Computed values

r2SCAN+rVV10 predicts that the etch step HF(g) → F (on 1 Mg) + H (on 1 O) (HF splitting its H-F bond, starting over Mg and O) on unpassivated MgO(100) surface (lateral cell size: 1.41 nm²) (remark: not checked against measurements) has a reaction energy from separated reactants to product of -1.16 eV. ωB97X-D3(BJ) gives an intermediate of the gas-phase ligand exchange Rh(CH2CHCH2)(CO)2 + AlH3 → RhH(CO)2 + AlH2(CH2CHCH2) (singlet, with both the old and the new bonds) a scissile Rh–C bond distance of 2.25 Å, a MBO of the Rh–C bond that breaks in the reaction of 0.79, a scissile Al–H bond distance of 1.83 Å, a MBO of the Al–H bond that breaks in the reaction of 0.33, a Rh–H distance (bond formed in the reaction) of 1.66 Å and a Mayer bond order of the Rh–H bond formed in the reaction of 0.59. rev-vdW-DF2//r2SCAN+rVV10 gives the reaction Hf(NMe2)4 → Hf(NMe2)3* + NMe2* (dissociative adsorption) on bare amorphous HfO2 (1.19 nm² cell) (remark: r2SCAN+rVV10 missed its lab check on barriers; a higher saddle may lie on the way; one patch of a glass that a learned potential made; the saddle covers only a later part of the step; the saddle may be that of another motion) an activation barrier (from the start of the path) of 0.87 eV, an ETS relative to the separated reactants of -2.56 eV and a ΔE‡_rev of 0.08 eV. r2SCAN+rVV10 predicts that anatase TiO2 with 1 Zn for Ti and 2 interstitial H in 8 formula units (lowest arrangement found, stress-free) (remark: this method missed its lab check; these methods wrongly put other TiO2 phases below rutile) has a total energy referenced to the rutile polymorph of 38.5 meV per formula unit. ωB97M-V without VV10//ωB97X-D3(BJ) gives gaseous InMe(OH)2 (name: dihydroxo(methyl)indium) a dipole moment of 0.66 D. DFT (r2SCAN) predicts that the point defect Ta_Si in zinc blende SiGe (atomically ordered alloy, net magnetization 1 μB/cell (q = 0), 2 μB/cell (q = -1)) (remark: such values missed their lab check) has a free-to-bound emission linewidth at 0 K (electron capture in charge state 0) of 0.05 eV and an emission bandwidth at 0 K for hole capture by a center of charge -1 of 0.05 eV. PBEsol ΔSCF on r2SCAN+rVV10 geometries predicts that an O atom (bonded to H and C, and to Ti of the surface) of intact adsorbed MeOH on bare, unpassivated (101) surface of the anatase polymorph of TiO2 (areal coverage of 0.86 per square nanometer) has an O 1s binding energy (referenced to the vacuum level of the adsorbate-free surface, calibrated to one measured line) of 539.19 eV and an O 1s relative binding energy (substrate line set to zero) of 3.52 eV. HSE06 on r2SCAN geometries gives an O atom (bonded to 2 In and 1 Zn; 2.88 Å from the defect) at interstitial H (charge +1; as a hydroxyl; nearest metals Zn at 2.5 Å, Zn at 2.5 Å, In at 2.8 Å, Zn at 3.4 Å and In at 3.5 Å) in low-density a-InGaZnO4 model with ρ = 5.53 g·cm⁻³ (remark: such values missed their lab check; a learned potential made the glass) a ¹⁷O quadrupolar coupling constant C_Q of 5.26 MHz. r2SCAN with spin–orbit coupling + Boltzmann transport with a constant relaxation time predicts that Ga3Ni2 [P-3m1] (relaxed using the r2SCAN functional) (remark: the same calculation in r2SCAN missed its lab check on Hall coefficients for a constant mean free path) has an ordinary RH (B ∥ a, B → 0, 295 K) of 2.67 ×10⁻¹⁰ m³/C, a low-field ordinary RH (295 K, H ∥ c) of 3.72 ×10⁻¹⁰ m³/C and an ordinary ⟨RH⟩ (295 K, B → 0, orientation average) of 3.02 ×10⁻¹⁰ m³/C. ωB97M-V/C-PCM//B3LYP-D4 with no outer waters and a literature proton hydration energy predicts that the loss of H⁺ from the neutral complex [CrO2Cl(OH)] to give [CrO3Cl]⁻ in water (remark: the same calculation in ωB97M-V/SMD missed its lab check) has an acid dissociation constant (pKa) at 25 °C of -10.3. r2SCAN-D4//PBE0-D3(BJ) predicts that the gas-phase reaction InH2F → InHF + H (remark: not checked against measurements) has a bond dissociation energy at 298 K (as an enthalpy) of 277.2 kJ/mol. rev-vdW-DF2 gives interstitial hydrogen just below the platinum (111) surface (7 H adatoms per cell (14.8 nm⁻²), the most weakly bound one moved to its preferred site between 2.15 and 4.3 Å deep while the rest remain adsorbed) a maximal host-lattice displacement u_max produced jointly by all H atoms in the cell of 0.18 Å and a host deformation energy E_def (per cell, all H atoms combined) of 0.42 eV. DFT (r2SCAN) predicts that the (C_N–P_Si) defect complex in disilicon dinitride oxide (Si2N2O) [Cmc21] (charge state 0) has a Bader charge of one O atom 2.1 Å from the defect center of -1.61 e, a 2-atom average of the N net atomic charge (Bader) at 2.1 Å from the defect center of -2.24 e, a 2-atom average of the Si net atomic charge (Bader) at 2.3 Å from the defect center of 3.07 e, a Bader charge of one N atom 3.0 Å from the defect center of -2.31 e, a Bader charge of one Si atom 3.0 Å from the defect center of 3.12 e and a Bader charge of one O atom 3.1 Å from the defect center of -1.64 e. DFT (r2SCAN) predicts that Pca2₁ Hf0.5Zr0.5O2 with 3.12% Al on cation sites and 1.56% F on anion sites (no applied stress, random alloy modelled by one Zr16Hf15AlO63F SQS, single-domain, axis convention: 1 the longest axis, 3 parallel to P on the fluorite-referenced branch) (remark: not checked against measurements) has a d33 of -1.6 pm/V, a d31 of -4.9 pm/V, a d32 of -2.2 pm/V, a d15 of -4.8 pm/V, a d24 of 7.4 pm/V and a d33,f of a substrate-clamped film along the c axis of -3.56 pm/V. ωB97M-V//ωB97X-D3(BJ) predicts that the protonolysis reaction SiCl4(g) + HN(CH3)2(g) → SiCl3N(CH3)2(g) + HCl(g) has a ΔHr(T = 298 K) of 7.8 kJ/mol, a ΔGr at 1 bar and 100 °C of 8.8 kJ/mol, a ΔGr at 1 bar and 200 °C of 9.5 kJ/mol, a ΔGr at 1 bar and 300 °C of 10.0 kJ/mol and a ΔGr at 1 bar and 400 °C of 10.5 kJ/mol. DFT (r2SCAN) predicts that an O atom (bonded to 3 In and 1 Ga; 3.22 Å from the defect) at interstitial H (charge -1; as H on metal; nearest metals In at 1.8 Å, In at 2.0 Å, Ga at 2.8 Å, In at 3.0 Å and Ga at 3.1 Å) in amorphous indium gallium oxide with an atomic In:Ga ratio of 3:1 (remark: not checked against measurements; a learned potential made the glass; usually not the lowest form at this charge; without the cell's charged background, about 0.2 eV higher per unit of positive charge; with the core hole its sign may differ) has an initial-state O 1s core-level shift (CLS) from the mean O binding energy in the defect-free film of 0.65 eV and an initial-state chemical shift of the O 1s XPS binding energy from the same atom's defect-free value of 0.05 eV. PBE0-D3(BJ) on r2SCAN+rVV10 geometries predicts that the reaction Si-O + HF → Si-F + H-O of one molecule with one Si-O bond in organosilicate glass (SiCOH) with one methyl group to each Si (modelled as Si22C22O33H66) (at one 1.63 Å bond picked for a low transition state, with the attacked Si bonded to 3 O and 1 C, and the leaving O to 2 Si at an angle of 132° to the bond) (remark: the glass is a bond-switching model; the highest of 2 saddles; a higher saddle may lie on the way) has a theoretical Γ-point band gap of the cell at the transition state of 7.67 eV. DFT-PBEsol gives Al at a Σ = 11 (332)[1-10] symmetric tilt GB in body-centred cubic Mo (areal solute density 1/0.93 nm⁻²) (remark: the same calculation in r2SCAN missed its lab check) an energy change on moving the solute from a substitutional site in bulk Mo to the most stable segregation site of -0.07 eV. r2SCAN+rVV10 predicts that a shorted metal-ferroelectric-metal structure of Pca2_1 Hf0.5Zr0.5O2(001) with W(110) as top and bottom electrodes (8 cation planes thick, ordered alloy, bcc W strained to fit the film, abrupt single-domain model, polarization counted from cubic fluorite, with 1/2 O added and 1/2 H added for each outermost cation at its top interface, polarized away from the top interface, at the interface that the polarization points away from) (remark: not checked against measurements) has a height of the film's outermost O atom relative to its last cation plane of 1.83 Å. optB88-vdW//rev-vdW-DF2 gives an adsorbate layer of CH3 on Mo5Si3(110) with Si termination (periodic surface cell of 1.01 square nanometres) (remark: not checked against measurements) an E_ads per adsorbate at 10.9 nm⁻² (average, negative = bound) of -1.76 eV. r2SCAN+rVV10 predicts that the P21/c monoclinic phase of ZrO2 with Si dopants occupying 6.25% of cation sites (+3% biaxial strain relative to the polar phase's (111) plane, lowest-energy orientation for this phase, one Zr30Si2O64 SQS cell) (remark: not checked against measurements) has a shortest axis of the pseudocubic unit cell of 5.002 Å, a middle pseudocubic lattice parameter of 5.198 Å and a length of the longest pseudocubic cell edge of 5.300 Å. DFT-PBEsol predicts that Sn-substituted anatase TiO2 (2 Sn on Ti sites per 8 formula units) (stress-free C2/m structure, single quasirandom configuration, ideal anatase frame with a ≤ b, single-domain state at fixed strain and 0 K) (remark: the same calculation in r2SCAN+rVV10 missed its lab check) has a mean static dielectric constant ε0 of 43.1, an εs along a of 62.4, a b-axis static dielectric constant of 46.4 and a static permittivity εc of 20.5. HISS gives the point defect N_O in monoclinic gallium(III) oxide (3-fold Ga-coordinated O site, mean distance 1.91 Å, total magnetic moment 1 μB for q = +4 and 0 μB for q = +3) (remark: it has rearranged away from the named sites; the same atoms are lower as another defect; one charge is never the lowest (negative U); the spin is unsure) a mass-weighted displacement ΔQ between charge states +4 and +3 of 3.27 amu^½ Å and a peak atomic displacement for the +4/+3 charge-state pair of 0.32 Å. HSE06 ΔSCF on r2SCAN+rVV10 geometries predicts that a surface O atom (bonded to Si, and to Si of the adsorbate; 0.1 Å above the adsorbate-free surface's top heavy atom) beside the adsorbed product of the step O-SiMe2(NMe2)* + H → O-SiMe2* + HNMe2 (earlier: SiMe2(NMe2)2 binds at O-H and loses NMe2 as HNMe2) on α-cristobalite SiO2(101) with 4.9 single silanols per nm² (coverage 0.61 per nm²) (remark: its lab check passed, but had no case like this; the product may have lower forms) has an O 1s binding energy (referenced to the vacuum level of the adsorbate-free surface, calibrated to one measured line) of 537.66 eV and an O 1s relative binding energy (substrate line set to zero) of -0.30 eV.